{"compound": "HfAuCuIn", "space_group": "F4̄3m", "method": "PBEsol", "formation enthalpy [eV atom⁻¹]": -0.30}
{"compound": "SrYZn₂Ga₂(112̄0)", "space_group": "P3̄m1", "system": "slab thickness = 6.7 Å", "method": "PBEsol", "work function Φ [eV]": 3.87}